Pt2Al3 in P-3m1, -0.5% uniaxial strain along [0001]
functional: PBE
electronic density of states near the Fermi level (within about 0.2 eV): 0.177 states/eV per atom
energy difference ΔE with respect to the unstrained lattice: 0.328 meV per atom
stress along the uniaxial loading direction (positive for tension): -1.208 GPa